First-principles data

wurtzite AlN with Ca on 2.08% of the cation sites and O on 2.08% of the anion sites, stress-free, one quasi-random Al47CaN47O cell, single domain by DFT-LDA (remark: not checked against measurements) -> elastic constant C11 382 GPa, elastic constant C12 144 GPa, elastic constant C13 114 GPa, elastic constant C33 352 GPa, elastic constant C44 111 GPa
wurtzite AlN in which Zn replaces 2.08% of the cations and O replaces 2.08% of the anions, 0 GPa, Al47ZnN47O quasirandom supercell, single configuration, one polar domain by HSE06 hybrid DFT (remark: not checked against measurements) -> elastic constant C11 400 GPa, elastic constant C12 139 GPa, elastic constant C13 109 GPa, elastic constant C33 377 GPa, elastic constant C44 120 GPa
Ca-Zr co-doped wurtzite AlN with 4.17% Ca and 4.17% Zr on the cation sites, 0 GPa, Al44Ca2Zr2N48 quasirandom supercell, single configuration, one polar domain by HSE06 hybrid DFT (remark: not checked against measurements) -> elastic constant C11 364 GPa, elastic constant C12 141 GPa, elastic constant C13 117 GPa, elastic constant C33 324 GPa, elastic constant C44 111 GPa
Mg-V co-doped wurtzite AlN with 33.3% Mg and 16.7% V on the cation sites, 0 GPa, Al24Mg16V8N48 quasirandom supercell, single configuration, one polar domain by DFT (PBEsol) (remark: not checked against measurements; the gap is narrow, which makes responses unsure) -> elastic constant C11 269 GPa, elastic constant C12 123 GPa, elastic constant C13 108 GPa, elastic constant C33 164 GPa, elastic constant C44 80 GPa
wurtzite Al0.75Sc0.25N with Y on 8.33% of the cation sites, (0001) film at +2% biaxial strain, one quasi-random Al32Sc12Y4N48 cell, single domain by DFT (PBEsol) (remark: not checked against measurements) -> elastic constant C11 264 GPa, elastic constant C12 133 GPa, elastic constant C13 125 GPa, elastic constant C33 163 GPa, elastic constant C44 104 GPa
charge-compensated Y/Sc co-doped polar orthorhombic ZrO2 (Pca2_1) with Y on 6.25% and Sc on 6.25% of cation sites and vacancies on 3.12% of O sites, fully relaxed, one Zr28Y2Sc2O62 special quasirandom structure (SQS), single-domain, x_1 along the long axis and x_3 along P, with P referenced to fluorite by DFT (PBEsol) (remark: not checked against measurements; a more distorted form of the stress-free polar phase is lower) -> elastic constant C11 331 GPa, elastic constant C22 358 GPa, elastic constant C33 367 GPa, elastic constant C23 127 GPa, elastic constant C13 114 GPa, elastic constant C12 140 GPa
polar orthorhombic (Pca21) Hf0.5Zr0.5O2 with Sr on 3.12% of the cation sites and compensating vacancies on 1.56% of the O sites, (001) film at +1% biaxial strain, one quasi-random Zr16Hf15SrO63 cell, single domain, axis 1 the long one and 3 along the polarization as counted from fluorite by r2SCAN meta-GGA (remark: not checked against measurements) -> elastic constant C11 293 GPa, elastic constant C22 366 GPa, elastic constant C33 360 GPa, elastic constant C23 114 GPa, elastic constant C13 85 GPa, elastic constant C12 102 GPa
polar Pca2₁ phase of Hf0.5Zr0.5O2 with 6.25 cat.% Sr and compensating vacancies on 3.12% of O sites, ε_biax = +2%, (111) film, one Hf15Zr15Sr2O62 SQS, monodomain, axes: 1 long, 3 along P (P = 0 in fluorite) by r2SCAN+rVV10 (remark: not checked against measurements) -> elastic constant C11 286 GPa, elastic constant C22 331 GPa, elastic constant C33 347 GPa, elastic constant C23 103 GPa, elastic constant C13 86 GPa, elastic constant C12 104 GPa
BeO (wurtzite), Mg content 50% of cation sites, 0 GPa, Be24Mg24O48 quasirandom supercell, single configuration, one polar domain by DFT (PBEsol) (remark: not checked against measurements) -> elastic constant C11 224 GPa, elastic constant C12 109 GPa, elastic constant C13 111 GPa, elastic constant C33 180 GPa, elastic constant C44 84 GPa
polar orthorhombic (Pca21) ZrO2 with Y on 12.5% of the cation sites and Mo on 6.25% of the cation sites, stress-free, one quasi-random Zr26Y4Mo2O64 cell, single domain, axis 1 the long one and 3 along the polarization as counted from fluorite by DFT-LDA (remark: not checked against measurements) -> elastic constant C11 343 GPa, elastic constant C22 352 GPa, elastic constant C33 346 GPa, elastic constant C23 121 GPa, elastic constant C13 112 GPa, elastic constant C12 138 GPa
B-Gd co-doped wurtzite AlN with 16.7% B and 16.7% Gd on the cation sites, 0 GPa, Al32B8Gd8N48 quasirandom supercell, single configuration, one polar domain by HSE06 hybrid DFT (remark: not checked against measurements) -> elastic constant C11 248 GPa, elastic constant C12 105 GPa, elastic constant C13 114 GPa, elastic constant C33 281 GPa, elastic constant C44 95 GPa
polar Pca2₁ phase of HfO2 with 3.12 cat.% Ca and compensating vacancies on 1.56% of O sites, ε_biax = 0%, (001) film, one Hf31CaO63 SQS, monodomain, axes: 1 long, 3 along P (P = 0 in fluorite) by r2SCAN meta-GGA (remark: not checked against measurements) -> elastic constant C11 373 GPa, elastic constant C22 399 GPa, elastic constant C33 398 GPa, elastic constant C23 130 GPa, elastic constant C13 111 GPa, elastic constant C12 144 GPa
Mg-Zr co-doped wurtzite AlN with 12.5% Mg and 12.5% Zr on the cation sites, 0 GPa, Al36Mg6Zr6N48 quasirandom supercell, single configuration, one polar domain by r2SCAN meta-GGA (remark: not checked against measurements) -> elastic constant C11 329 GPa, elastic constant C12 141 GPa, elastic constant C13 118 GPa, elastic constant C33 249 GPa, elastic constant C44 105 GPa
polar Pca2₁ phase of HfO2 with 6.25 cat.% Fe and compensating vacancies on 1.56% of O sites, fully relaxed, one Hf30Fe2O63 special quasirandom structure (SQS), single-domain, x_1 along the long axis and x_3 along P, with P referenced to fluorite by r2SCAN meta-GGA (remark: not checked against measurements) -> elastic constant C11 324 GPa, elastic constant C22 385 GPa, elastic constant C33 391 GPa, elastic constant C23 120 GPa, elastic constant C13 87 GPa, elastic constant C12 116 GPa
polar orthorhombic (Pca21) ZrO2 with Y on 6.25% of the cation sites and compensating vacancies on 1.56% of the O sites, (111) film at +2% biaxial strain, one quasi-random Zr30Y2O63 cell, single domain, axis 1 the long one and 3 along the polarization as counted from fluorite by DFT-LDA (remark: not checked against measurements) -> elastic constant C11 328 GPa, elastic constant C22 372 GPa, elastic constant C33 368 GPa, elastic constant C23 122 GPa, elastic constant C13 104 GPa, elastic constant C12 129 GPa
charge-compensated Y/Ge co-doped polar orthorhombic Hf0.5Zr0.5O2 (Pca2_1) with Y on 12.5% and Ge on 6.25% of cation sites and vacancies on 3.12% of O sites, fully relaxed, one Hf13Zr13Y4Ge2O62 special quasirandom structure (SQS), single-domain, x_1 along the long axis and x_3 along P, with P referenced to fluorite by r2SCAN meta-GGA (remark: not checked against measurements) -> elastic constant C11 304 GPa, elastic constant C22 363 GPa, elastic constant C33 355 GPa, elastic constant C23 116 GPa, elastic constant C13 92 GPa, elastic constant C12 116 GPa
Pca2₁ Hf0.5Zr0.5O2:N (6.25% anion-site substitution, 3.12% of O sites vacant for charge compensation), fully relaxed, one Hf16Zr16O58N4 special quasirandom structure (SQS), single-domain, x_1 along the long axis and x_3 along P, with P referenced to fluorite by DFT (PBEsol) (remark: not checked against measurements) -> elastic constant C11 351 GPa, elastic constant C22 407 GPa, elastic constant C33 403 GPa, elastic constant C23 139 GPa, elastic constant C13 111 GPa, elastic constant C12 142 GPa
polar orthorhombic Pca2_1 phase of ZrO2 with 12.5% of its cations replaced by Y clustered on neighbouring sites and 3.12% of its O sites vacant for charge compensation, mechanically free, Zr28Y4O62 cell, monodomain, long axis as 1, polarization as 3, sign of P taken from the fluorite reference by DFT-LDA (remark: not checked against measurements; the polar phase is strongly distorted) -> elastic constant C11 356 GPa, elastic constant C22 407 GPa, elastic constant C33 403 GPa, elastic constant C23 147 GPa, elastic constant C13 126 GPa, elastic constant C12 149 GPa
polar Pca2₁ phase of HfO2 with 3.12 cat.% Sr and compensating vacancies on 1.56% of O sites, ε_biax = +3%, (001) film, one Hf31SrO63 SQS, monodomain, axes: 1 long, 3 along P (P = 0 in fluorite) by DFT-LDA (remark: not checked against measurements) -> elastic constant C11 223 GPa, elastic constant C22 346 GPa, elastic constant C33 330 GPa, elastic constant C23 100 GPa, elastic constant C13 67 GPa, elastic constant C12 55 GPa
AlN (wurtzite), Lu content 4.17% of cation sites, 0 GPa, Al46Lu2N48 quasirandom supercell, single configuration, one polar domain by r2SCAN+rVV10 (remark: not checked against measurements) -> elastic constant C11 387 GPa, elastic constant C12 140 GPa, elastic constant C13 113 GPa, elastic constant C33 357 GPa, elastic constant C44 116 GPa
Sr-Ti co-doped wurtzite GaN with 8.33% Sr and 8.33% Ti on the cation sites, 0 GPa, Ga40Sr4Ti4N48 quasirandom supercell, single configuration, one polar domain by r2SCAN+rVV10 (remark: not checked against measurements) -> elastic constant C11 292 GPa, elastic constant C12 131 GPa, elastic constant C13 106 GPa, elastic constant C33 309 GPa, elastic constant C44 78 GPa
charge-compensated Y/Ti co-doped polar orthorhombic HfO2 (Pca2_1) with Y on 12.5% and Ti on 6.25% of cation sites and vacancies on 3.12% of O sites, fully relaxed, one Hf26Y4Ti2O62 special quasirandom structure (SQS), single-domain, x_1 along the long axis and x_3 along P, with P referenced to fluorite by HSE06 hybrid DFT (remark: not checked against measurements; the polar phase is strongly distorted) -> elastic constant C11 356 GPa, elastic constant C22 400 GPa, elastic constant C33 405 GPa, elastic constant C23 129 GPa, elastic constant C13 105 GPa, elastic constant C12 137 GPa
GaN (wurtzite), Yb content 8.33% of cation sites, 0 GPa, Ga44Yb4N48 quasirandom supercell, single configuration, one polar domain by DFT-LDA (remark: not checked against measurements) -> elastic constant C11 330 GPa, elastic constant C12 139 GPa, elastic constant C13 113 GPa, elastic constant C33 341 GPa, elastic constant C44 87 GPa
wurtzite Al0.83Sc0.17N with Y on 16.7% of the cation sites, stress-free, one quasi-random Al32Sc8Y8N48 cell, single domain by DFT-LDA (remark: not checked against measurements) -> elastic constant C11 275 GPa, elastic constant C12 150 GPa, elastic constant C13 132 GPa, elastic constant C33 209 GPa, elastic constant C44 87 GPa
BeO (wurtzite), Mg content 41.7% of cation sites, 0 GPa, Be28Mg20O48 quasirandom supercell, single configuration, one polar domain by DFT-LDA (remark: not checked against measurements) -> elastic constant C11 244 GPa, elastic constant C12 115 GPa, elastic constant C13 121 GPa, elastic constant C33 222 GPa, elastic constant C44 85 GPa
cation-deficient wurtzite AlN with 2.08% of cation sites vacant to compensate O on 6.25% of anion sites, (0001) film at 0% biaxial strain, Al47N45O3 cell, single domain by r2SCAN+rVV10 (remark: not checked against measurements) -> elastic constant C11 391 GPa, elastic constant C12 135 GPa, elastic constant C13 105 GPa, elastic constant C33 365 GPa, elastic constant C44 117 GPa
charge-compensated Gd/Ti co-doped polar orthorhombic Hf0.5Zr0.5O2 (Pca2_1) with Gd on 12.5% and Ti on 6.25% of cation sites and vacancies on 3.12% of O sites, fully relaxed, one Hf13Zr13Gd4Ti2O62 special quasirandom structure (SQS), single-domain, x_1 along the long axis and x_3 along P, with P referenced to fluorite by r2SCAN+rVV10 (remark: not checked against measurements; the polar phase is strongly distorted) -> elastic constant C11 349 GPa, elastic constant C22 386 GPa, elastic constant C33 382 GPa, elastic constant C23 130 GPa, elastic constant C13 112 GPa, elastic constant C12 143 GPa
polar o-Hf0.5Zr0.5O2 with 6.25% of the cations replaced by Ce, fully relaxed, one Hf15Zr15Ce2O64 special quasirandom structure (SQS), single-domain, x_1 along the long axis and x_3 along P, with P referenced to fluorite by DFT-LDA (remark: not checked against measurements) -> elastic constant C11 402 GPa, elastic constant C22 399 GPa, elastic constant C33 381 GPa, elastic constant C23 139 GPa, elastic constant C13 134 GPa, elastic constant C12 168 GPa
Mg-Hf co-doped wurtzite GaN with 25% Mg and 25% Hf on the cation sites, 0 GPa, Ga24Mg12Hf12N48 quasirandom supercell, single configuration, one polar domain by r2SCAN+rVV10 (remark: not checked against measurements) -> elastic constant C11 260 GPa, elastic constant C12 130 GPa, elastic constant C13 116 GPa, elastic constant C33 176 GPa, elastic constant C44 77 GPa
Ca-Si co-doped wurtzite AlN with 16.7% Ca and 16.7% Si on the cation sites, (0001) film, -3% epitaxial strain, one Al32Ca8Si8N48 SQS supercell, single-domain state by DFT (PBEsol) (remark: not checked against measurements) -> elastic constant C11 325 GPa, elastic constant C12 151 GPa, elastic constant C13 105 GPa, elastic constant C33 330 GPa, elastic constant C44 71 GPa
polar Pca2₁ phase of ZrO2 with 6.25 cat.% Ga and compensating vacancies on 1.56% of O sites, ε_biax = -1%, (001) film, one Zr30Ga2O63 SQS, monodomain, axes: 1 long, 3 along P (P = 0 in fluorite) by r2SCAN meta-GGA (remark: not checked against measurements) -> elastic constant C11 342 GPa, elastic constant C22 388 GPa, elastic constant C33 402 GPa, elastic constant C23 138 GPa, elastic constant C13 104 GPa, elastic constant C12 147 GPa
Mg-Zr co-doped wurtzite AlN with 8.33% Mg and 8.33% Zr on the cation sites, (0001) film, 0% epitaxial strain, one Al40Mg4Zr4N48 SQS supercell, single-domain state by r2SCAN+rVV10 (remark: not checked against measurements) -> elastic constant C11 353 GPa, elastic constant C12 142 GPa, elastic constant C13 116 GPa, elastic constant C33 304 GPa, elastic constant C44 107 GPa